Relaxed structures from a DFT study of the Ga vacancy at the perfect screw dislocation in GaAs (F-43m)

They can include metastable forms and reference structures, such as a clean host or a free molecule. Learned potentials proposed many of the starting structures, and made any amorphous part.

The defect in the dipole's cell (As288Ga287, charge -1), relaxed in r2SCAN:
575
Lattice="21.2493 -19.6576 2.0034 20.655 19.6576 -2.0062 0 0 16.0337" pbc="T T T"
Ga 30.108 10.229 -0.98
As 27.779 9.458 -0.764
Ga 13.839 6.896 -0.668
As 13.841 9.351 -0.736
As 25.468 6.18 -0.564
Ga 16.155 10.185 -0.59
Ga 23.127 10.259 -0.571
As 16.149 12.64 -0.553
Ga 25.432 13.553 -0.598
As 18.513 6.125 -0.498
Ga 20.826 6.964 -0.484
As 20.812 9.42 -0.528
As 23.115 12.716 -0.509
Ga 18.459 13.479 -0.471
Ga 18.545 3.672 -0.351
As 18.433 15.932 -0.323
Ga 20.733 16.784 -0.296
As 27.789 -0.377 0.049
Ga 16.43 0.383 -0.037
Ga 23.271 0.439 -0.017
Ga 40.716 0.401 0.03
As 20.658 19.234 -0.031
Ga 5.789 0.484 0.113
As 25.719 -3.636 0.413
Ga 14.122 -2.953 0.386
As 5.688 2.924 0.387
Ga 35.967 3.603 0.418
Ga 28.06 -2.828 0.539
As 33.653 2.751 0.589
Ga 8.003 3.7 0.623
As 11.852 -3.882 0.694
As 8.009 6.166 0.739
Ga 11.81 -6.298 0.771
As 30.392 -6.931 0.862
Ga 31.29 6.94 0.901
As 10.333 9.41 0.993
As 31.291 9.402 0.97
As 9.459 -6.971 1.114
Ga 10.329 6.949 1.07
Ga 32.689 -6.095 1.218
As 28.955 6.209 1.191
Ga 12.661 10.193 1.215
As 32.635 -3.602 1.35
As 12.728 2.787 1.337
Ga 26.62 10.27 1.285
Ga 28.983 3.774 1.387
As 15.018 6.095 1.381
As 17.324 9.381 1.43
As 24.297 9.452 1.417
As 26.617 12.734 1.358
Ga 14.972 13.468 1.433
Ga 7.041 -2.769 1.526
Ga 15.032 3.637 1.528
As 21.993 6.155 1.528
Ga 17.334 6.925 1.482
Ga 24.307 6.994 1.452
Ga 19.638 10.218 1.477
As 19.624 12.674 1.527
Ga 21.934 13.514 1.52
As 4.741 -3.643 1.582
Ga 34.988 -2.906 1.588
As 26.668 2.91 1.597
As 10.714 -0.568 1.665
As 19.714 2.851 1.689
Ga 22.021 3.698 1.677
As 21.898 15.967 1.678
As 34.826 -0.472 1.944
Ga 12.948 0.371 1.924
As 17.506 -0.451 2.032
As 24.438 -0.379 2.022
Ga 2.281 0.438 2.003
Ga 19.801 0.403 1.983
Ga 37.164 0.372 2.019
As 6.959 -0.332 2.095
Ga 26.75 0.472 2.125
As 20.002 -16.806 2.292
Ga 22.305 -15.953 2.308
As 22.203 -3.684 2.298
Ga 17.57 -2.903 2.281
As 22.281 -13.498 2.445
As 19.921 -6.985 2.446
As 15.268 -3.751 2.407
Ga 24.507 -2.824 2.354
As 37.148 2.815 2.383
Ga 4.532 3.734 2.408
Ga 17.618 -12.746 2.489
Ga 24.593 -12.658 2.52
As 17.616 -10.286 2.542
Ga 19.929 -9.443 2.494
Ga 15.277 -6.206 2.54
Ga 22.233 -6.138 2.454
As 15.303 -13.587 2.583
As 24.591 -10.201 2.553
As 26.909 -6.897 2.62
Ga 10.611 -2.915 2.615
Ga 26.904 -9.351 2.687
As 29.254 -3.591 2.677
As 9.176 3.015 2.725
Ga 12.963 -9.482 2.755
As 12.967 -7.03 2.771
Ga 29.234 -6.057 2.806
Ga 32.336 3.59 2.755
As 32.467 6.069 2.825
Ga 30.112 10.235 3.03
Ga 9.077 0.61 3.07
As 30.147 2.551 3.088
As 11.522 6.113 3.142
As 33.909 -7.011 3.203
Ga 8.289 -6.104 3.184
Ga 11.525 3.646 3.235
Ga 13.841 6.926 3.341
Ga 27.802 6.975 3.257
As 13.829 9.388 3.27
As 27.788 9.44 3.255
As 8.314 -3.632 3.36
Ga 31.523 -2.684 3.437
As 25.472 6.182 3.445
Ga 16.15 10.197 3.415
Ga 23.123 10.251 3.438
As 16.14 12.653 3.449
Ga 25.427 13.544 3.402
As 18.505 6.114 3.509
Ga 20.819 6.956 3.523
As 20.808 9.413 3.479
As 23.112 12.708 3.496
Ga 18.452 13.488 3.537
As 36.201 -3.737 3.57
Ga 3.544 -2.835 3.645
As 16.219 2.812 3.593
Ga 25.494 3.725 3.591
Ga 38.504 -2.901 3.696
As 23.186 2.883 3.697
Ga 18.533 3.657 3.657
As 18.421 15.943 3.683
Ga 20.723 16.792 3.715
As 38.442 -0.45 3.943
As 3.388 -0.395 3.988
As 20.968 -0.424 4.006
Ga 16.268 0.373 3.976
Ga 23.255 0.429 3.979
Ga 40.735 0.403 3.997
As 20.635 19.242 3.987
As 13.938 -0.482 4.075
As 28.111 -0.268 4.056
Ga 33.721 0.325 4.112
Ga 5.654 0.441 4.075
As 23.479 -16.77 4.287
Ga 18.807 -16.004 4.325
As 18.735 -3.727 4.3
Ga 21.036 -2.873 4.273
Ga 18.756 -6.182 4.444
As 25.672 -3.657 4.413
Ga 14.077 -2.927 4.393
As 5.71 2.909 4.395
Ga 35.95 3.63 4.45
As 18.792 -13.546 4.472
As 25.761 -13.471 4.531
Ga 21.104 -12.702 4.457
As 21.097 -10.246 4.501
Ga 23.41 -9.404 4.539
As 16.448 -7.025 4.53
As 23.4 -6.95 4.484
Ga 27.928 -2.679 4.473
As 31.388 -0.34 4.477
Ga 14.127 -12.781 4.637
Ga 16.447 -9.482 4.563
Ga 25.713 -6.104 4.578
As 33.657 2.785 4.616
Ga 28.074 -12.647 4.704
As 14.138 -10.323 4.707
As 28.076 -10.195 4.713
As 11.743 -3.665 4.68
Ga 7.997 3.837 4.683
Ga 11.756 -6.152 4.772
As 7.987 6.258 4.762
Ga 30.401 -9.406 4.944
As 30.407 -6.953 4.864
Ga 31.268 6.906 4.882
As 10.337 9.42 5.001
As 31.282 9.376 4.974
As 9.45 -6.955 5.13
Ga 29.032 3.511 5.142
Ga 10.333 6.963 5.076
Ga 32.753 -6.251 5.196
As 28.978 6.04 5.177
As 32.791 -3.835 5.268
Ga 12.663 10.197 5.255
Ga 26.61 10.274 5.282
As 12.721 2.737 5.375
As 15.012 6.078 5.384
As 17.321 9.379 5.432
As 24.293 9.446 5.425
As 26.601 12.73 5.366
Ga 7.06 -2.811 5.499
Ga 15.03 3.612 5.543
As 21.989 6.153 5.534
Ga 17.328 6.919 5.488
Ga 24.303 6.987 5.454
Ga 19.637 10.218 5.482
As 19.627 12.676 5.529
Ga 14.978 13.452 5.455
Ga 21.939 13.52 5.524
As 4.746 -3.658 5.581
Ga 35.059 -2.935 5.601
As 26.664 2.877 5.578
Ga 9.041 0.556 5.676
As 19.711 2.85 5.695
Ga 22.017 3.697 5.676
As 21.909 15.976 5.678
As 35.122 -0.489 5.92
Ga 26.689 0.41 5.851
As 17.502 -0.46 5.98
As 6.832 -0.39 6.026
As 24.389 -0.397 6.029
Ga 2.275 0.439 6.046
Ga 19.788 0.4 5.957
Ga 37.361 0.382 6.011
Ga 12.853 0.33 6.138
As 20 -16.807 6.29
Ga 22.302 -15.96 6.308
As 22.192 -3.692 6.318
Ga 17.559 -2.909 6.276
As 15.259 -3.763 6.388
Ga 24.494 -2.835 6.356
As 37.187 2.817 6.376
Ga 4.529 3.731 6.389
As 22.283 -13.505 6.45
Ga 17.619 -12.736 6.501
Ga 24.594 -12.662 6.529
Ga 19.928 -9.441 6.506
As 19.918 -6.986 6.461
Ga 15.271 -6.218 6.535
Ga 22.229 -6.144 6.465
As 15.309 -13.569 6.606
As 17.616 -10.279 6.556
As 24.586 -10.209 6.559
As 26.898 -6.929 6.618
As 29.219 -3.65 6.597
Ga 12.951 -9.495 6.727
Ga 26.904 -9.382 6.689
As 12.954 -7.036 6.718
As 9.171 2.871 6.657
Ga 32.427 3.613 6.742
Ga 29.217 -6.095 6.797
Ga 10.609 -3.016 6.827
As 32.453 6.088 6.833
As 31.703 -0.636 6.977
Ga 30.104 10.22 7.027
As 10.697 -0.59 7.086
As 11.507 6.105 7.145
Ga 8.267 -6.113 7.202
Ga 31.562 -3.045 7.192
Ga 11.48 3.643 7.21
Ga 27.796 6.96 7.183
As 27.783 9.424 7.23
As 33.909 -7.009 7.264
As 30.116 2.82 7.261
Ga 13.839 6.895 7.347
As 13.841 9.349 7.276
As 8.271 -3.654 7.399
As 25.474 6.167 7.441
Ga 16.155 10.181 7.426
Ga 23.125 10.26 7.443
Ga 25.43 13.556 7.413
As 18.511 6.125 7.517
Ga 20.824 6.964 7.529
As 20.81 9.421 7.487
As 16.152 12.636 7.46
As 23.113 12.718 7.507
Ga 18.461 13.477 7.546
As 36.218 -3.755 7.603
Ga 3.558 -2.825 7.646
As 16.241 2.819 7.609
Ga 25.507 3.708 7.574
Ga 38.514 -2.904 7.719
As 23.187 2.885 7.698
Ga 18.542 3.671 7.665
As 18.439 15.931 7.693
Ga 20.738 16.785 7.721
Ga 33.824 0.313 7.879
As 38.457 -0.456 8.004
As 3.484 -0.381 8.001
As 20.92 -0.421 8.015
As 27.776 -0.4 7.99
Ga 16.431 0.382 7.979
Ga 23.213 0.436 7.975
Ga 40.735 0.404 8.035
As 20.662 19.235 7.984
As 14.189 -0.503 8.063
Ga 5.788 0.484 8.129
As 23.473 -16.767 8.296
Ga 18.828 -15.989 8.332
As 18.715 -3.722 8.308
Ga 21.017 -2.87 8.28
Ga 30.009 0.519 8.297
As 25.698 -3.659 8.416
Ga 14.121 -2.955 8.403
As 5.687 2.924 8.402
Ga 35.974 3.608 8.437
As 18.805 -13.536 8.477
As 25.763 -13.471 8.542
Ga 21.114 -12.696 8.463
As 21.104 -10.242 8.508
Ga 23.417 -9.402 8.548
As 16.434 -7.017 8.54
As 23.407 -6.949 8.492
Ga 18.745 -6.177 8.453
Ga 28.017 -2.808 8.499
Ga 14.117 -12.754 8.646
Ga 16.439 -9.475 8.573
Ga 25.722 -6.109 8.58
As 33.672 2.734 8.598
Ga 8.003 3.698 8.64
Ga 28.07 -12.629 8.748
As 14.119 -10.289 8.716
As 28.075 -10.181 8.739
As 11.851 -3.885 8.71
Ga 11.807 -6.302 8.786
As 8.008 6.164 8.756
As 30.404 -6.947 8.869
Ga 31.288 6.948 8.894
Ga 30.408 -9.407 8.958
As 10.335 9.402 9.011
As 31.289 9.408 8.985
As 9.457 -6.978 9.128
Ga 10.329 6.942 9.088
Ga 32.719 -6.166 9.23
Ga 28.963 3.808 9.232
As 28.945 6.236 9.193
Ga 12.668 10.17 9.24
As 32.716 -3.694 9.32
Ga 26.62 10.267 9.274
As 12.728 2.787 9.355
As 15.017 6.096 9.399
Ga 24.31 6.991 9.449
As 17.323 9.381 9.448
As 24.299 9.45 9.427
As 26.617 12.733 9.363
Ga 7.039 -2.768 9.541
Ga 15.032 3.637 9.546
As 21.994 6.156 9.541
Ga 17.334 6.924 9.499
Ga 19.637 10.218 9.494
As 19.623 12.674 9.546
Ga 14.982 13.446 9.455
Ga 21.934 13.514 9.537
As 4.738 -3.641 9.597
Ga 35.041 -2.936 9.604
As 26.67 2.9 9.587
As 10.713 -0.568 9.68
As 19.714 2.853 9.706
Ga 22.021 3.699 9.682
As 21.897 15.968 9.698
As 34.94 -0.488 9.915
Ga 12.948 0.371 9.941
Ga 26.63 0.434 9.944
As 24.353 -0.394 10.025
Ga 2.283 0.439 10.02
Ga 19.791 0.406 10.007
Ga 37.249 0.375 10.017
As 17.499 -0.451 10.055
As 6.957 -0.332 10.113
As 20.01 -16.803 10.301
Ga 22.311 -15.951 10.321
As 22.196 -3.69 10.316
Ga 17.568 -2.903 10.302
As 15.267 -3.751 10.426
Ga 24.501 -2.836 10.353
As 37.181 2.817 10.386
Ga 4.534 3.733 10.425
As 22.284 -13.497 10.46
Ga 17.622 -12.743 10.504
Ga 24.595 -12.659 10.537
Ga 19.93 -9.443 10.51
As 19.919 -6.986 10.463
Ga 22.23 -6.142 10.469
As 15.308 -13.583 10.598
As 17.617 -10.284 10.558
As 24.592 -10.201 10.568
As 26.91 -6.903 10.631
Ga 15.276 -6.205 10.558
As 29.267 -3.627 10.646
Ga 10.611 -2.915 10.629
Ga 26.906 -9.357 10.703
As 9.175 3.014 10.742
Ga 32.481 3.643 10.715
Ga 12.962 -9.478 10.77
As 12.966 -7.027 10.788
Ga 29.242 -6.094 10.815
As 32.479 6.108 10.832
Ga 30.035 0.607 10.873
Ga 30.114 10.248 11.04
Ga 9.075 0.609 11.086
As 33.922 -7.04 11.232
Ga 8.288 -6.104 11.195
As 30.131 3.018 11.212
As 11.522 6.112 11.162
Ga 27.776 7.026 11.238
Ga 11.524 3.644 11.254
As 13.83 9.383 11.3
As 27.781 9.476 11.259
As 8.313 -3.632 11.375
Ga 31.575 -2.941 11.364
Ga 13.841 6.922 11.364
Ga 16.152 10.192 11.437
Ga 25.43 13.54 11.414
As 18.507 6.115 11.527
As 25.469 6.189 11.453
Ga 20.821 6.956 11.537
As 20.81 9.413 11.495
Ga 23.126 10.249 11.451
As 16.141 12.647 11.476
As 23.114 12.706 11.512
As 36.222 -3.757 11.595
As 16.221 2.814 11.611
Ga 25.492 3.732 11.568
Ga 18.453 13.485 11.559
Ga 38.522 -2.907 11.717
Ga 3.543 -2.835 11.663
As 23.188 2.891 11.71
Ga 18.534 3.659 11.675
As 18.42 15.94 11.712
Ga 20.722 16.791 11.737
As 27.938 -0.319 11.949
As 38.464 -0.454 11.969
As 3.385 -0.395 12.008
As 20.968 -0.42 12.033
Ga 16.267 0.375 11.998
Ga 23.249 0.443 12.003
Ga 33.952 0.37 12.039
Ga 40.753 0.403 12.021
As 20.633 19.24 12.017
As 13.938 -0.479 12.095
Ga 5.652 0.44 12.094
As 31.719 -0.574 12.232
As 23.481 -16.769 12.303
Ga 18.833 -15.995 12.337
As 18.74 -3.722 12.319
Ga 21.043 -2.869 12.293
As 25.697 -3.635 12.421
Ga 14.077 -2.924 12.411
As 5.709 2.909 12.413
As 18.803 -13.538 12.486
As 25.761 -13.471 12.548
Ga 21.114 -12.694 12.474
As 21.105 -10.237 12.517
As 16.452 -7.018 12.547
As 23.412 -6.937 12.499
Ga 18.761 -6.176 12.462
Ga 27.999 -2.759 12.482
Ga 36.008 3.639 12.452
Ga 14.147 -12.76 12.647
Ga 16.456 -9.473 12.579
Ga 23.419 -9.394 12.556
Ga 25.729 -6.094 12.59
As 33.707 2.786 12.602
Ga 28.074 -12.65 12.722
As 14.145 -10.307 12.723
As 28.075 -10.198 12.731
As 11.743 -3.66 12.697
Ga 7.997 3.836 12.701
Ga 11.758 -6.145 12.787
As 7.987 6.258 12.78
As 30.409 -6.966 12.884
Ga 31.294 6.948 12.9
Ga 30.401 -9.419 12.963
As 10.335 9.42 13.023
As 31.29 9.408 12.989
As 9.45 -6.945 13.145
Ga 10.333 6.962 13.095
Ga 32.762 -6.298 13.228
Ga 28.931 3.784 13.249
As 28.953 6.223 13.208
As 32.798 -3.881 13.309
Ga 12.66 10.199 13.283
Ga 26.608 10.281 13.303
As 12.722 2.738 13.393
As 15.014 6.077 13.405
As 24.294 9.446 13.442
As 26.602 12.735 13.384
Ga 7.06 -2.812 13.515
Ga 17.331 6.918 13.507
Ga 24.303 6.989 13.471
As 17.324 9.377 13.453
Ga 19.64 10.217 13.5
As 19.63 12.674 13.549
Ga 14.972 13.453 13.478
Ga 21.942 13.517 13.542
As 4.747 -3.661 13.596
Ga 35.071 -2.961 13.616
As 26.647 2.941 13.601
Ga 15.031 3.612 13.562
As 21.99 6.155 13.552
Ga 9.04 0.557 13.693
As 19.716 2.852 13.713
Ga 22.021 3.701 13.696
As 21.911 15.974 13.697
Ga 26.73 0.499 13.911
As 17.509 -0.456 14.001
As 35.139 -0.506 13.95
As 6.832 -0.39 14.043
As 24.441 -0.378 14.034
Ga 19.797 0.403 13.987
Ga 37.384 0.377 14.038
Ga 2.274 0.438 14.069
Ga 12.85 0.331 14.157
As 20.01 -16.806 14.308
Ga 22.31 -15.958 14.326
As 22.219 -3.674 14.334
Ga 17.563 -2.904 14.294
As 15.263 -3.756 14.405
Ga 24.53 -2.824 14.381
As 37.198 2.813 14.396
Ga 4.529 3.732 14.408
As 22.286 -13.502 14.468
Ga 17.633 -12.729 14.516
Ga 24.596 -12.659 14.547
Ga 19.938 -9.432 14.523
As 19.93 -6.976 14.477
Ga 22.243 -6.13 14.483
As 15.321 -13.562 14.617
As 17.625 -10.272 14.572
As 24.588 -10.204 14.577
As 26.897 -6.923 14.637
Ga 15.277 -6.21 14.552
As 29.21 -3.652 14.626
Ga 12.962 -9.477 14.743
Ga 26.906 -9.38 14.707
As 12.96 -7.022 14.734
As 9.17 2.871 14.674
Ga 32.507 3.644 14.72
Ga 29.218 -6.111 14.817
Ga 10.609 -3.013 14.844
As 31.706 -0.607 14.773
As 32.466 6.11 14.845
As 10.695 -0.588 15.105
Ga 8.268 -6.11 15.22
Ga 31.54 -3.031 15.195
As 30.128 3.053 15.237
Ga 11.48 3.644 15.228
As 11.507 6.107 15.164
As 33.899 -7.004 15.309
Ga 27.777 7.008 15.26
As 8.271 -3.652 15.416
Ga 29.807 0.701 15.453
As 36.198 -3.753 15.639
As 16.244 2.819 15.626
Ga 25.494 3.725 15.633
Ga 38.499 -2.904 15.744
Ga 3.561 -2.829 15.664
As 23.186 2.886 15.722
Ga 33.828 0.371 15.879
As 3.486 -0.384 16.02
As 20.961 -0.413 16.032
As 14.188 -0.502 16.079
As 38.431 -0.458 16.051
As 23.472 -16.767 16.317
Ga 18.839 -15.988 16.35
As 18.726 -3.715 16.322
Ga 21.03 -2.863 16.298
As 18.808 -13.535 16.495
Ga 21.117 -12.693 16.481
As 21.109 -10.237 16.525
As 23.416 -6.938 16.51
Ga 18.752 -6.171 16.469
As 25.763 -13.47 16.56
Ga 16.447 -9.469 16.59
Ga 23.422 -9.394 16.567
As 16.44 -7.011 16.556
Ga 25.732 -6.094 16.605
Ga 14.135 -12.743 16.66
As 14.126 -10.28 16.731
Ga 28.07 -12.626 16.765
As 28.075 -10.177 16.757
Ga 30.406 -9.396 16.977
